Simulation summary

| formula | space group | case | functional | remark | workfunction [eV] |
|---|---|---|---|---|---|
| (001) Pd₄Au₃In₂ surface | C2/m | 8.3 Å thick | r²SCAN | - | 4.8 |
| (100) Zr₂MoGe₂ surface | P4/mbm | 10.2 Å thick | GGA-PBEsol | - | 4.0 |
| AcFBrI | - | O_F in a sheet, 1 of 9 replaced | SOGGA | doubtful | 6.7 |
| Nb2MoZn | P4/mmm | (110) surface, 9.2 Å film | r²SCAN | - | 4.7 |